DFT results

According to HSE06 on r2SCAN geometries, an O atom (bonded to 2 In and 1 Ga; 2.83 Å from the defect) at an O vacancy (charge +2; the missing O was bonded to 1 In and 2 Ga; nearest metals Ga at 2.4 Å, Zn at 2.7 Å, Ga at 2.7 Å, In at 2.8 Å and Zn at 2.8 Å) in a-InGaZnO$_4$ obtained at a quenching rate of 3 K ps⁻¹ (remark: such values missed their lab check; a learned potential made the glass) has a ¹⁷O NMR quadrupolar coupling parameter C_Q of 5.70 MHz.